K3LiI4 in No. 221; DFT-PBEsol; electron effective mass: 0.37 m_e
AgCuAl2 in No. 187; vdW-DF-C09; formation energy: -0.08 eV/atom
K4HBr3 in No. 221; DFT-PBEsol; density: 2.462 g/cm³; mean distance to the nearest neighbour: 3.223 Å; lattice constant a: 6.446 Å; mean distance from Br to its 6 nearest neighbours: 3.223 Å; mean distance from H to its 6 nearest neighbours: 3.223 Å
LaIn3 in No. 221; DFT-r2SCAN; resistivity at 300 K: 17.6 μΩ cm [lab value: resistivity = 15.7 μΩ cm (AuCu3 type, single crystal, 300 K, four-probe dc)]